DFT results

According to ωB97M-V//ωB97X-D3(BJ), the electron-attachment-induced fragmentation of vapor-phase TaH<sub>2</sub>F<sub>2</sub> into TaH<sub>2</sub>F⁻ and neutral F (remark: not checked against measurements; a ground state's spin is unsure) has a thermochemical threshold energy at 0 K of 6.03 eV.

According to ωB97M-V//ωB97X-D3(BJ), the gas-phase dissociative electron attachment e⁻ + PMe → P + CH3⁻ (remark: not checked against measurements) has a thermochemical threshold energy at 0 K of 2.74 eV.

According to PBE0-D3(BJ)//ωB97X-D3(BJ), gas-phase negative ion formation via e⁻ + SiCl<sub>2</sub>(PH<sub>3</sub>) → SiCl(PH<sub>3</sub>) + Cl⁻ (remark: not checked against measurements) has a thermochemical threshold energy at 0 K of 0.54 eV.

According to PBE0-D3(BJ)//ωB97X-D3(BJ), the gas-phase dissociative electron attachment e⁻ + Rh(OAc)3 → Rh(OAc)2 + OAc⁻ (remark: not checked against measurements) has a thermochemical threshold energy at 0 K of -0.16 eV.

According to r2SCAN-D4//ωB97X-D3(BJ), the gas-phase dissociative electron attachment e⁻ + Si(CH2Ph)(OMe)3 → Si(CH2Ph)(OMe)2⁻ + OCH3 (remark: not checked against measurements) has a thermochemical threshold energy at 0 K of 3.58 eV.

At the ωB97M-V//ωB97X-D3(BJ) level, the gas-phase dissociative electron attachment e⁻ + RuCpMe(CO) → RuCpMe⁻ + CO (remark: not checked against measurements; far from the other functionals; a ground state's spin is unsure) shows a thermochemical threshold energy at 0 K of 1.37 eV.

At the CCSD(T)//ωB97X-D3(BJ) level, the gas-phase reaction e + AlCl(OH2) → Al(OH2) + Cl⁺ + 2e (remark: not checked against measurements; a structure keeps a stray imaginary mode) shows a thermochemical threshold energy at 0 K of 18.03 eV.

According to PBE0-D3(BJ)//ωB97X-D3(BJ), the gas-phase dissociative electron attachment e⁻ + MgCp2 → MgCp + Cp⁻ (remark: not checked against measurements) has a thermochemical threshold energy at 0 K of 1.59 eV.

According to B2GP-PLYP-D3(BJ)//ωB97X-D3(BJ), the gas-phase dissociative ionization e⁻ + As(tBu)Cl2 → As(tBu)Cl + Cl⁺ + 2 e⁻ (remark: not checked against measurements) has a thermochemical threshold energy at 0 K of 16.20 eV.

At the B2GP-PLYP-D3(BJ)//ωB97X-D3(BJ) level, dissociative ionization of gaseous SiH<sub>2</sub>(NiPr<sub>2</sub>) by electron impact to give SiH<sub>2</sub>, rearranged NiPr<sub>2</sub>⁺ and 2 outgoing electrons (remark: not checked against measurements) shows a thermochemical threshold energy at 0 K of 8.05 eV.

According to B2GP-PLYP-D3(BJ)//ωB97X-D3(BJ), dissociative ionization of gaseous Mn(OAc)<sub>2</sub> by electron impact to give Mn(OAc), rearranged OAc⁺ and 2 outgoing electrons (remark: not checked against measurements) has a thermochemical threshold energy at 0 K of 12.45 eV.

According to B2GP-PLYP-D3(BJ)//ωB97X-D3(BJ), the gas-phase dissociative ionization e⁻ + OtBu → Me2CO⁺ + CH3 + 2 e⁻ (parent molecule: tert-butoxyl radical) (remark: not checked against measurements) has a thermochemical threshold energy at 0 K of 9.61 eV.